First-principles data

HSE06 hybrid DFT predicts that Ge on Al's site in alpha-Al2O3 [R-3c] (charge 0, spin 1/2, about C3 symmetry, nucleus: Ge with 6 O at 1.97 to 2.12 Å, part of the defect and with the most spin) (remark: this charge is never the stable one; the isotropic part lacks core polarization) has an isotropic ⁷³Ge hyperfine coupling a of -1635 MHz and an axial ⁷³Ge hyperfine coupling b (A∥ = a + 2b) of -0.53 MHz.
r2SCAN meta-GGA gives S on O's site next to interstitial H in monoclinic HfO2 [P21/c] (charge -1, at a 3-fold site of O, C1 symmetry, local vibrational mode: the 2nd highest of 3) an isotope shift of the harmonic wavenumber (D in place of the defect's H) of -336.0 cm-1 and a harmonic H/D wavenumber ratio (D in place of the defect's H) of 1.386.
r2SCAN meta-GGA predicts that SiC [P6$_{3}$mc] (4H polytype, in compression along [2-1-10], other stresses relaxed) has a volume change (at 0.8% compressive strain) of -0.6 %, a volume change (at 2% compressive strain) of -1.5 %, a volume change (at 4% compressive strain) of -3.0 %, a volume change (at 6% compressive strain) of -4.5 %, a volume change (at 8% compressive strain) of -6.1 % and a volume change (at 10% compressive strain) of -7.8 %.
rev-vdW-DF2 with HSE06 band edges predicts that Zr replacing Dy (ZrDy) in bixbyite Dy$_{2}$O$_{3}$ (on the 8a site with 6 O neighbours at a mean 2.28 Å, with the pure elements as reservoirs) (remark: the guest's 4f shell is frozen; not checked against measurements) has a formation energy with Fermi level in mid gap of -0.74 eV and a most stable charge with Fermi level in mid gap of 1 e.
harmonic transition-state theory on rev-vdW-DF2 gives the reaction Ru(C2H5)F4* + H* → RuF4* + C2H6* on Ru(0001) (remark: this method missed its lab check on barriers; only an estimate, as no saddle converged) a log10 of the forward rate constant in s⁻¹ (200 °C, per site at unit coverages) of 2.0, a log10 of the forward rate constant in s⁻¹ (300 °C, per site at unit coverages) of 4.1, a log10 of the forward rate constant in s⁻¹ (400 °C, per site at unit coverages) of 5.5 and a log10 of the backward rate constant in s⁻¹ (300 °C, per site at unit coverages) of 5.0.
r2SCAN meta-GGA predicts that Ga-doped layered hexagonal Al$_{0.75}$Sc$_{0.25}$N (16.7% of cation sites, layers held flat) (stress-free, one quasi-random Al28Sc12Ga8N48 cell) (remark: not checked against measurements) has an energy relative to the wurtzite phase of 176.9 meV per formula unit.
HSE06 on r2SCAN geometries predicts that an In atom (bonded to 6 O; 3.54 Å from the defect) at interstitial H (charge -1; as H on metal; nearest metals In at 1.9 Å, Zn at 2.0 Å, In at 2.0 Å, Ga at 3.2 Å and In at 3.5 Å) in amorphous In-Ga-Zn oxide (In:Ga:Zn = 4:1:1) (remark: such values missed their lab check, which had only other elements; a learned potential made the glass; usually not the lowest form at this charge) has a quadrupole coupling C_Q of ¹¹⁵In of 247 MHz.
LAK on r2SCAN geometries predicts that an O atom (bonded to 1 In, 1 Ga and 1 Zn at 1.82 to 2.19 Å) in amorphous InGaZnO4 of low density (4.75 g/cm³) (defect-free, quenched sample 1) (remark: such values missed their lab check; a learned potential made the glass) has a quadrupole coupling C_Q of ¹⁷O of 4.75 MHz.
ωB97X-D3(BJ) gives gaseous GeCl3(OEt)⁺ (doublet, cation of: trichloro(ethoxy)germane) (remark: the ion is at best metastable) a highest Hirshfeld spin population on one Cl atom of 0.01 and a Hirshfeld spin population on the ethoxo ligand of 0.97.
DFT (PBEsol) gives Pt on Ti's site in rock-salt TiN [Fm-3m] (remark: not checked against measurements) a relaxation volume of 6.3 Å³, a slope of the formation energy with tensile biaxial strain in the (001) plane (minimum over orientations) of -214 meV/%, a slope of the formation energy with tensile biaxial strain in the (001) plane (maximum over orientations) of -142 meV/%, a slope of the formation energy with tensile strain under uniaxial stress along [100] (minimum over orientations) of -119 meV/% and a slope of the formation energy with tensile strain under uniaxial stress along [100] (maximum over orientations) of -59 meV/%.
transition-state theory on r2SCAN-D4//PBE0-D3(BJ) predicts that the gas-phase reaction SnCl2 + HF → SnFCl + HCl (remark: not checked against measurements; the saddle lies below the separated products; the reactants first form a complex; the barrier from the reactants' complex may be much higher) has a log10 of the rate per molecule in s⁻¹ under 100 Pa of the co-reactant (200 °C) of 5.2, a log10 of the rate per molecule in s⁻¹ under 100 Pa of the co-reactant (300 °C) of 4.8 and a log10 of the rate per molecule in s⁻¹ under 100 Pa of the co-reactant (400 °C) of 4.6.
scalar-relativistic PBE0 gives an isolated system of one neutral chlorine atom and one neutral rubidium atom (lowest electronic state found, head-on collision, by centre-of-mass energy) (remark: not checked against measurements) a distance of closest approach (at 1 eV) of 1.942 Å, a distance of closest approach (at 3 eV) of 1.857 Å, a distance of closest approach (at 10 eV) of 1.663 Å, a distance of closest approach (at 30 eV) of 1.381 Å, a distance of closest approach (at 100 eV) of 1.063 Å and a distance of closest approach (at 300 eV) of 0.788 Å.
HSE06 (relaxed in HSE06) gives amorphous indium zinc oxide (5:1 In:Zn) with one O replaced by Cl (at an O site originally bonded to In at 2.04 Å, In at 2.07 Å, In at 2.11 Å, Fermi level at the conduction band minimum, against ½Cl2 and ½O2) (remark: a learned potential made the glass; not checked against measurements; one site in one model) a formation energy (charge +1) of 1.05 eV and a formation energy (charge -1) of 4.47 eV.
DFT (PBEsol) gives the band of the bend of OH bonded to two Zr (the lower in wavenumber of 2 such; 2 modes per cell) at the reacting site before the step O-H* + HfCl4 → O-HfCl3* + HCl on hydroxylated m-ZrO$_{2}$($\bar{1}$11) surface at a bridging OH coverage of 4.5 nm⁻² (1.3 nm² cell) (remark: such values missed their lab check in r2SCAN+rVV10) a harmonic wavenumber (intensity-weighted mean) of 702 cm-1.
HSE06 hybrid DFT predicts that Ag at an interstitial site (Ag$_\text{i}$) in α-quartz SiO$_{2}$ (charge 0, spin 1/2, about C2 symmetry, nucleus: Ag with 4 O at 2.36 to 2.58 Å and 1 Si at 2.46 Å, part of the defect and with the most spin) (remark: this charge is never the stable one) has a net spin on the atom (in its Voronoi cell) of 0.350 electrons, a net s spin on the atom (in its PAW sphere) of 0.115 electrons, a net p spin on the atom (in its PAW sphere) of 0.012 electrons, a net d spin on the atom (in its PAW sphere) of -0.041 electrons and a net f spin on the atom (in its PAW sphere) of 0.001 electrons.
LDA on r2SCAN+rVV10 geometries predicts that an unsupported ultrathin film of rutile-phase SnO$_{2}$ (P42/mnm) consisting of 6 cation planes parallel to (101) (bare) (remark: not checked against measurements) has a surface energy (mean of both faces) of 1.80 J/m2, an energy relative to the bulk rutile (P42/mnm) phase of 509.2 meV per cation and a magnitude of the difference between its faces' vacuum levels of 0.00 eV.
r2SCAN+rVV10//rev-vdW-DF2 gives the reaction NiCp(NO)* + H* → Ni(NO)* + CpH* on Si-terminated NiSi2(111) (remark: the same calculation in rev-vdW-DF2 missed its lab check; a much lower path may exist) an activation barrier from the separately adsorbed reactants of 1.87 eV.
RPBE on r2SCAN geometries predicts that Te on Rh's site at the coherent twin boundary on (111) in Rh [Fm-3m] (remark: not checked against measurements) has a segregation energy (on the site nearest the fault plane, negative if bound) of -0.041 eV and a segregation energy (on the lowest site near the fault, negative if bound) of -0.043 eV.
ωB97M-V//ωB97X-D3(BJ) gives the gas-phase dissociation Mo(NtBu)2(NH2)2⁺ → Mo(NtBu)2(NH2)⁺ + NH2 (remark: not checked against measurements) a dissociation energy at 0 K of 2.80 eV.
DLPNO-CCSD(T)/CBS//B3LYP-D4 plus ωB97M-V/SMD solvation gives the aqueous cleavage of the Si-C bond of Si(OH)3-CH=CH2 (a cluster model of a low-k film, as made or after a plasma) by HF2⁻ (3 further explicit waters, etchant at 1 mol/L, associative path) (remark: this method missed its lab check; the change with temperature is unreliable) a log10 of the Eyring rate per bond in s⁻¹ (80 °C, 1 mol/L of etchant) of -7.0.
ωB97M-V//ωB97X-D3(BJ) predicts that the gas-phase reaction Hf(CH3)2Cp2 + cyclo[OSiH2OSiH2OSiH2] → Hf(OSiH2OSiH2OSiH2(cyclo[CHCHCHCHCH]))(CH3)2Cp (second reactant: a molecular model of a siloxane ring of three Si; surface modeled: silica) (remark: another of the model's groups binds in the highest saddle, which may lie too low) has a Eckart tunneling factor at the highest transition state (100 °C) of 1, a Eckart tunneling factor at the highest transition state (200 °C) of 1, a Eckart tunneling factor at the highest transition state (300 °C) of 1 and a Eckart tunneling factor at the highest transition state (400 °C) of 1.
rev-vdW-DF2 predicts that BHBr* dissociation to BBr* + H* at the (110) surface of tungsten (remark: this method missed its lab check) has an activation barrier from the adsorbed reactant of 0.30 eV.
rev-vdW-DF2//r2SCAN+rVV10 gives the etch step *AlF + HCl(g) → *AlF-Cl + H (on 1 N) (HCl splitting its H-Cl bond) on AlN(10$\bar{1}$0) surface with one terminal Al-F bond per top-layer Al and one terminal N-H bond per top-layer N (0.93 nm² cell) (remark: not checked against measurements; a higher saddle may lie on the way) an activation barrier (from the adsorbed state) of 2.14 eV, a transition-state energy (relative to the separated reactants) of 1.75 eV and a reverse barrier of 1.09 eV.
optB88-vdW//rev-vdW-DF2 predicts that C$_{2}$H$_{6}$* decomposition to 2 CH$_{3}$* over Si-terminated PtSi(011) in the b < a < c axis convention (remark: not checked against measurements) has a reaction energy (each species adsorbed separately) of -1.57 eV.